Computed values

We ran r2SCAN+rVV10 on ZrY2Te4 (C2/m, #12) and found that its reflectivity for light of wavelength 450 nm is 33 %, its reflectivity for light of wavelength 550 nm is 30 %, its reflectivity for light of wavelength 633 nm is 33 % and its reflectivity for light of wavelength 650 nm is 33 %. We ran r2SCAN meta-GGA on Cu4La3P4 (Immm, #71) and found that its volume-specific absorption cross-section σ_abs/V of a small sphere in H₂O (400–700 nm) is 14 μm²/μm³ and its volume-specific absorption cross-section σ_abs/V of a small sphere in H₂O (700–1350 nm) is 6.7 μm²/μm³. When VTe3 (P2_1/m, #11) is calculated with r2SCAN+rVV10, the shortest Te–Te bond length is 2.68 angstrom and the minimum vanadium–tellurium bond distance d_min is 2.77 angstrom. We ran r2SCAN+U on RbCr2HfO8 (C2/m) and found that its ΔHf is -2.3 eV atom⁻¹.